1. regular As–As bond with an extra O near the interface of As-terminated In<sub>0.5</sub>Ga<sub>0.5</sub>As(001) capped by Al<sub>2</sub>O<sub>3</sub>, 1.2 Å deep in In<sub>0.5</sub>Ga<sub>0.5</sub>As, interface 1, top As-terminated In<sub>0.5</sub>Ga<sub>0.5</sub>As(001)/Al<sub>2</sub>O<sub>3</sub> interface: hybrid DFT (HSE06) (remark: one site in one model; one charge is only metastable; the passivant doesn't stay bonded at the defect; the defect moves or rebonds away from this site; a nearby site is lower; a lower state of another sort isn't counted; includes a wider rearrangement of the stack; this method missed its lab check) transition level above valence band of In0.5Ga0.5As (-1/-2) -0.95 eV